First-principles data

We ran r2SCAN on interstitial zinc in ordered Sc₀.₁₂₅Al₀.₈₇₅N (Cm, No. 8) (an ordered alloy) (remark: the spin is unsure; a lower state may be missing) and found that its unpaired-electron count n_unp at a net charge of +2 is 0.0, its unpaired-electron count n_unp at a net charge of 0 is 0.0, its unpaired-electron count n_unp at a net charge of -1 is 1, its unpaired-electron count n_unp at a net charge of -2 is 0.0 and its μ_Zn in the PAW sphere at defect charge state q = -1 is 0.11 μ_B.
We ran HSE06 (relaxed in HSE06) on oxygen interstitial (O_i) in a-In-Ga-Zn-O with In:Ga:Zn = 2:3:1 (at a site where it rests at charge 0 as a peroxide ion, with O bonded to Ga at 1.91 Å, In at 2.13 Å, and O bonded to Zn at 2.05 Å, In at 2.25 Å, In at 2.62 Å) (remark: a learned potential made the glass; not checked against measurements, and a related check on crystals missed; one site in one model) and found that its U_eff is -0.64 eV.
When gaseous ZrBr4 (name: zirconium tetrabromide) is calculated with ωB97M-V//ωB97X-D3(BJ), the energy of the optimised cation relative to the vertically ionised molecule is -0.59 eV and the anion energy change on optimisation from the neutral molecule's geometry is -0.45 eV.
We ran PBEsol on the band of the scissor of SiH2 bonded to Cl and Ge (one mode per cell) at the reacting site before the step SiH2Cl* → SiH* + HCl(g) (at two bonded surface atoms (Ge-SiH2Cl and Ge-H)) on otherwise H-passivated (110) surface of Si (1.3 nm² cell) and found that its band position (harmonic approximation) is 865 1/cm.
When gaseous GaMe2I⁻ (doublet, anion of: iododimethylgallium) is calculated with ωB97X-D3(BJ), the distance between the central Ga atom and a coordinating C atom is 2.023 angstrom, the Ga-I internuclear distance is 2.684 angstrom, the angle between two Ga–C bonds is 113 ° and the angle between the Ga–C and Ga–I bonds is 104 °.
When I⁻ formation via the gas-phase ion-pair process TeI + e → I⁻ + Te⁺ + e is calculated with ωB97M-V//ωB97X-D3(BJ) (remark: not checked against measurements), the thermochemical reaction threshold ΔE(0 K) is 7.76 eV.
We ran harmonic transition-state theory on optB88-vdW//rev-vdW-DF2 on the reaction Mo(C6H6)(CO)3* + O* → Mo(CO)3* + cyclo[CH(O)CHCHCHCHCH]* on Mo(110) (remark: the same calculation in rev-vdW-DF2 missed its lab check on barriers; only an estimate, as no saddle converged) and found that its log10 of the forward reaction rate per site in s⁻¹ at unit coverages and 200 °C is -21.8, its log10 of the forward reaction rate per site in s⁻¹ at unit coverages and 300 °C is -15.7, its log10 of the forward reaction rate per site in s⁻¹ at unit coverages and 400 °C is -11.4 and its log10 of the site-normalized backward rate constant in s⁻¹ at unit coverages, 300 °C is -5.2.
When an ordered monolayer of the thiol C6H6S (R-SH → RS* + ½ H2, R = phenyl) on unmodified ruthenium (0001) (4.54 molecules per nm², 2 per cell) is calculated with BEEF-vdW on rev-vdW-DF2 geometries (remark: not checked against measurements), the average reaction energy per adsorbate (uncoated surface and gas as reference, negative = favourable) is -1.91 eV and the substrate work function before coating is 5.23 eV.